{"compound": "Cu2GeSTe2", "space_group": "Imm2", "system": "+3% uniaxial strain along [001], other dimensions held", "method": "GGA-PBEsol", "lowest zone-center optical phonon frequency (negative if imaginary) [cm^-1]": 52.97}